Simulation summary

Sn₃GeSi₁₀ [R3m], point defect V_Sn⁰ (site 1 of 3), pure-element reservoirs, 42-atom supercell
functional: r2SCAN+rVV10+SOC
remark: doubtful: it includes the strain energy of another functional's geometry
formation energy: 1.91 eV

ordered La₃In₀.₇₅Al₀.₂₅ [P4/mmm], point defect V_La⁰ (site 5 of 5), pure-element reservoirs, 32-atom supercell
functional: PET-OMat-S (machine-learned potential)
formation energy: 1.18 eV

ordered ScTe₀.₅Se₀.₅ [R3̄m], point defect Teᵢ⁰, pure-element reservoirs, 28-atom supercell
functional: PET-MAD-S 1.6 (machine-learned potential)
formation energy: 3.52 eV

ordered InP₀.₂₅As₀.₇₅ [Pmn2₁], point defect V_As⁰ (site 2 of 3), pure-element reservoirs, 32-atom supercell
functional: BEEF-vdW
remark: doubtful: it includes the strain energy of another functional's geometry
formation energy: 1.58 eV

CePdGa₆ [P4/mmm], point defect Ce_Ga⁰ (next to 5 Ga), pure-element reservoirs, 32-atom supercell
functional: PET-OMat-S (machine-learned potential)
formation energy: 1.15 eV

Pb₄SnS₄Se [C2/m], point defect Sn_Pb⁰ (next to 6 S), pure-element reservoirs, 30-atom supercell
functional: TPSS
remark: doubtful: it includes the strain energy of another functional's geometry
formation energy: 0.31 eV

Ba₃Ti₂PbO₉ [Amm2], point defect V_Ba⁰ (site 2 of 2), pure-element reservoirs, 30-atom supercell
functional: r2SCAN+rVV10
formation energy: 10.51 eV

Ga₇P₄AsSb₂ [Cm], point defect Liᵢ⁰, pure-element reservoirs, 28-atom supercell
functional: DFT (r2SCAN)
formation energy: 0.55 eV

RhCu7 [Fm-3m], neutral Cu vacancy (next to 10 Cu and 2 Rh), 32-atom cell, Rh-rich
functional: hybrid DFT (HSE06)
remark: doubtful: it includes the strain energy of another functional's geometry
formation energy: 1.24 eV

Rb3BiF6 [R3], neutral F vacancy (site 2 of 2), 30-atom cell, from the pure elements
functional: vdW-DF
remark: doubtful: it includes the strain energy of another functional's geometry
formation energy: 4.97 eV

ThSi₂ [P6/mmm], point defect V_Th⁰, Si-rich environment, 24 atoms per supercell
functional: DFT (r2SCAN)
formation energy: 2.23 eV

Ag₂Cu₂Al [P3m1], point defect V_Ag⁰ (next to 6 Ag and 6 Cu), pure-element reservoirs, 40-atom supercell
functional: hybrid DFT (HSE06)
remark: doubtful: it includes the strain energy of another functional's geometry
formation energy: 0.82 eV

Y₅Ir₂Sb [Fmmm], point defect Ir_Sb⁰, pure-element reservoirs, 32-atom supercell
functional: DFT (r2SCAN)
formation energy: 1.28 eV

Ba₂PtPdGa₆ [R3̄m], point defect V_Pt⁰, pure-element reservoirs, 40-atom supercell
functional: rev-vdW-DF2
remark: doubtful: it includes the strain energy of another functional's geometry
formation energy: 1.91 eV

YSc₂AlC [P4/mmm], point defect V_Y⁰, pure-element reservoirs, 30-atom supercell
functional: PET-OMAD-S (machine-learned potential)
formation energy: 4.27 eV

Hf₅ZrC₃N₃ [P3m1], point defect V_Hf⁰ (site 1 of 5), pure-element reservoirs, 36-atom supercell
functional: hybrid DFT (HSE06)
remark: doubtful: it includes the strain energy of another functional's geometry
formation energy: 5.89 eV